Calculated properties

hybrid DFT (HSE06) gives a vacancy of Si in 3C-SiC (F-43m) (3C polytype, charge +1, spin 1/2, about C2v symmetry) (remark: a lower, rearranged state exists; the state is in doubt; may be spin-contaminated) a total spin-up minus spin-down population of the C atoms of 0.96 electrons and a total spin-up minus spin-down population of the Si atoms of 0.04 electrons.